amorphous SiO₂ film surface with an areal OH density of 4.1/nm², reaction [C5H13O2Si]* + Ru(chd)(CO)3 → [C5H13O2Si]Ru(chd)(CO)2* + CO (Ru(chd)(CO)3 = tricarbonyl(1,3-cyclohexadiene)ruthenium) at a full inhibitor layer of trimethoxy(propyl)silane (bound by Si(nPr)(OMe)3 + H* → SiC5H13O2* + CH4O; 2.8 per nm²), less one molecule per cell,, cell footprint 1.45 nm², gas pressure set to 10 Pa
functional: transition-state theory on ωB97M-V//r2SCAN+rVV10
remark: not checked against measurements; an unconfirmed saddle; one patch of a glass that a learned potential made; the separated products may be too high; the slab has a lower form; with estimated vibrations
log10 of the net turnover frequency in s⁻¹ at 150 °C, neglecting competing reactions: -13.6
log10 of the net turnover frequency in s⁻¹ at 250 °C, neglecting competing reactions: -11.3
log10 of the net turnover frequency in s⁻¹ at 350 °C, neglecting competing reactions: -9.8

amorphous Si3N4 with 4.3 NH2 and 4.3 NH per nm², reaction N-H* + Ru(tmm)(CO)3 → N-Ru(CO)3(tmm·H)* (Ru(tmm)(CO)3 = tricarbonyl(trimethylenemethane)ruthenium) at a full inhibitor layer of benzotriazole (bound by benzotriazole + NH2* → C6H4N3* + NH3; 3.4 per nm²), less one molecule per cell,, 1.16 nm² cell, gas at 10 Pa
functional: transition-state theory on HSE06-D3(BJ)//r2SCAN+rVV10
remark: not checked against measurements; from a constrained structure, not a true saddle; its edge-sharing tetrahedra may be unusually reactive; one patch of a glass that a learned potential made; the product can fall back, so it assumes a further step that takes 1 s; the slab has a lower form; the true top may be higher; with estimated vibrations
log10 of the net turnover frequency in s⁻¹ at 150 °C, neglecting competing reactions: -19.6
log10 of the net turnover frequency in s⁻¹ at 250 °C, neglecting competing reactions: -18.4
log10 of the net turnover frequency in s⁻¹ at 350 °C, neglecting competing reactions: -17.6

amorphous Al₂O₃ film surface with an areal OH density of 7.2/nm², reaction O-H* + MoCl5 → O-MoCl4* + HCl at a full inhibitor layer of 1,2,4-triazole (bound by triazole + OH* → C2H2N3* + H2O; 2.7 per nm²), less one molecule per cell,, cell footprint 1.11 nm², gas pressure set to 10 Pa
functional: transition-state theory on HSE06-D3(BJ)//r2SCAN+rVV10
remark: not checked against measurements; one patch of a glass that a learned potential made; the slab has a lower form; with estimated vibrations
log10 of the net turnover frequency in s⁻¹ at 250 °C, neglecting competing reactions: 4.1
log10 of the net turnover frequency in s⁻¹ at 400 °C, neglecting competing reactions: 4.1
log10 of the net turnover frequency in s⁻¹ at 550 °C, neglecting competing reactions: 4.0

pristine Mo(110), reaction NH3 → NH2* + H*, cell footprint 1.12 nm², gas pressure set to 10 Pa
functional: transition-state theory on r2SCAN+rVV10
remark: this method missed its lab check on sticking probabilities; assumes that the H is carried off
log10 of the net turnover frequency in s⁻¹ at 150 °C, neglecting competing reactions: 4.5
log10 of the net turnover frequency in s⁻¹ at 250 °C, neglecting competing reactions: 4.7
log10 of the net turnover frequency in s⁻¹ at 350 °C, neglecting competing reactions: 4.6
log10 of the net turnover frequency in s⁻¹ at 450 °C, neglecting competing reactions: 4.4

bare W(110), reaction HfCl4 → HfCl3* + Cl* at a full inhibitor layer of ethanol (bound by EtOH → C2H5O* + ½ H2; 6.7 per nm²), less one molecule per cell,, 1.48 nm² cell, gas at 10 Pa
functional: transition-state theory on optB88-vdW//r2SCAN+rVV10
remark: not checked against measurements; from a constrained structure, not a true saddle; the inhibitors move aside, over an unknown barrier; the reference layer relaxed to a lower form; the top may be a constrained point on the way into the layer; with estimated vibrations
log10 of the net turnover frequency in s⁻¹ at 150 °C, neglecting competing reactions: -4.2
log10 of the net turnover frequency in s⁻¹ at 250 °C, neglecting competing reactions: -3.8
log10 of the net turnover frequency in s⁻¹ at 350 °C, neglecting competing reactions: -5.2

pristine Ru(0001), reaction Ru(dmbd)(CO)3 → Ru(dmbd)(CO)3* (between the inhibitors; Ru(dmbd)(CO)3 = tricarbonyl(2,3-dimethylbutadiene)ruthenium) at a full inhibitor layer of acetylacetone (enol) (bound by Hacac → C5H7O2* + ½ H2; 2.5 per nm²), less one molecule per cell,, cell footprint 1.57 nm², gas pressure set to 10 Pa
functional: transition-state theory on r2SCAN+rVV10
remark: not checked against measurements; from a constrained structure, not a true saddle; other bonds change too; the top may be a constrained point on the way into the layer; with estimated vibrations
log10 of the net turnover frequency in s⁻¹ at 150 °C, neglecting competing reactions: 3.0
log10 of the net turnover frequency in s⁻¹ at 250 °C, neglecting competing reactions: 2.0
log10 of the net turnover frequency in s⁻¹ at 350 °C, neglecting competing reactions: 1.3

bare TiN(100), reaction Ru(EtCp)(dmpd) → Ru(EtCp)* + dmpd* (Ru(EtCp)(dmpd) = (2,4-dimethylpentadienyl)(ethylcyclopentadienyl)ruthenium) at a full inhibitor layer of butylphosphonic acid (bound by BuPO3H2 → PC4H10O3* + ½ H2; 5.6 per nm²), 1.78 nm² cell, gas at 10 Pa
functional: transition-state theory on optB88-vdW//r2SCAN+rVV10
remark: not checked against measurements; a structure isn't fully relaxed; a surface atom is drawn up, over an unknown barrier; from a constrained structure, not a true saddle; its electronic state is in doubt; the final products' energy is unknown; with estimated vibrations
log10 of the net turnover frequency in s⁻¹ at 150 °C, neglecting competing reactions: -124.9
log10 of the net turnover frequency in s⁻¹ at 250 °C, neglecting competing reactions: -101.3
log10 of the net turnover frequency in s⁻¹ at 350 °C, neglecting competing reactions: -85.3

amorphous HfO₂ film surface with an areal OH density of 6.7/nm², reaction MoO2Cl2 → MoO2Cl* + Cl* at a full inhibitor layer of butanethiol (bound by BuSH + OH* → C4H9S* + H2O; 3.3 per nm²), cell footprint 1.19 nm², gas pressure set to 10 Pa
functional: transition-state theory on r2SCAN+rVV10
remark: not checked against measurements; from a constrained structure, not a true saddle; one patch of a glass that a learned potential made; the product can fall back, so it assumes a further step that takes 1 s; with estimated vibrations
log10 of the net turnover frequency in s⁻¹ at 250 °C, neglecting competing reactions: -7.2
log10 of the net turnover frequency in s⁻¹ at 400 °C, neglecting competing reactions: -8.6
log10 of the net turnover frequency in s⁻¹ at 550 °C, neglecting competing reactions: -9.5